We ran HSEsol on Th2CeO6 (space group Immm, #71) and found that its calculated largest energy gap near the Fermi level is 3.569 eV and its calculated E_gap (HOMO-LUMO) is 3.569 eV.